Simulation summary

r2SCAN+rVV10 gives a surface Ti atom (bonded to 5 N, and to Cl of the adsorbate; 0.1 Å below the adsorbate-free surface's top heavy atom; one of 3 alike) beside intact adsorbed Si(nPr)Cl3 on bare TiN (100) substrate (surface concentration Γ = 0.86 nm⁻²) (remark: at best metastable, as a reacted form is lower; a bond of the surface opens) a smallest bonded Ti–N distance of 2.03 Å, a longest Ti-N bond distance of 2.30 Å and a titanium–chlorine bond distance to the adsorbate of 2.50 Å.